Computed values

- orthorhombic BaSiO$_3$: r2SCAN Frohlich constant for electrons 3.62, E$_b$ (electron polaron) 149 meV, electron polaron effective mass 0.99 m₀, Fröhlich polaron coupling constant for holes 17.4, effective LO phonon energy ħω_LO 39 meV
- SnTeSe$_4$ [C2/m], negative charge carriers (e⁻): HSE06 + SOC maximum power factor divided by relaxation time at 300 K 9.4 ×10¹⁰ W/(m K² s), maximum power factor divided by relaxation time at 600 K 28 ×10¹⁰ W/(m K² s), maximum power factor divided by relaxation time at 900 K 48 ×10¹⁰ W/(m K² s)